DFT results

## MgHg$_{2}$Te$_{3}$ in Cc
SevenNet-0 (machine-learned potential) results
energy of formation: -0.41 eV per atom

## Tl$_{4}$Bi$_{3}$Sb in I4/mmm
DFT (r2SCAN) results
density of states within about 0.2 eV of the Fermi level: 0.429 states/eV per atom